* one Nb atom on free-standing monolayer 1H-MoS2 with Nb in place of one Mo, at the site where it adsorbs: r²SCAN+rVV10 net atomic charge of Nb from Bader analysis 1.11 e, Hirshfeld moment on Nb 2.68 μB, net spin moment 4 μB, r_min(Nb–S) 2.41 angstrom, closest Nb-Nb contact 3.05 angstrom
* interstitial Nb in amorphous Ti47N33O20, inserted into the largest voids, then relaxed, average over sites: DFT-r2SCAN (remark: a learned potential made the glass) Nb Bader charge at the local minimum 1.60 e, V_Bader(Nb) at the energy minimum 13.2 Å³, Nb magnetic moment at the energy minimum 0 μB, nearest-neighbor distance of Nb in the relaxed structure 2.02 angstrom
* hydroxylated α-Al2O3(0001) surface with 15.3 bridging OH groups per nm², Nb atom (bonded to 5 O, and to O of the surface) of intact adsorbed Nb(OEt)5, surface concentration Γ = 0.73 nm⁻²: r²SCAN on r²SCAN+rVV10 geometries (remark: less sure, as electrons probably drifted into a level that the hole pulls down) Bader charge on Nb in the core-hole state, including the charge of the hole 2.64 e, Bader electrons gained by the adsorbate upon core-hole creation (overestimates the charge transfer) 0.22
* 1T-PtSe2 monolayer, free-standing, with adjacent upper-face and lower-face Se vacancies at minimum separation and one Nb atom, at the site where it adsorbs: r²SCAN+rVV10 net atomic charge of Nb from Bader analysis 1.66 e, Hirshfeld moment on Nb 0.03 μB, net spin moment 1 μB, r_min(Nb–Pt) 2.40 angstrom, r_min(Nb–Se) 2.49 angstrom
* interstitial Nb in amorphous Si3N4, net charge +4, mean of per-cell minimum-energy sites: DFT-r2SCAN (remark: a learned potential made the glass; the guest binds to a flaw of the glass in some cells) net atomic charge of Nb from Bader analysis 2.21 e, net spin moment 1 μB
* molybdenum monophosphide (MoP) in P-6m2, single additional Nb atom, kick-out configuration on an Mo site: DFT-r2SCAN q_Bader(Nb) 1.29 e, magnetic moment on the Nb atom 0 μB, V_rel 28.3 Å³, shortest niobium-phosphorus distance 2.49 angstrom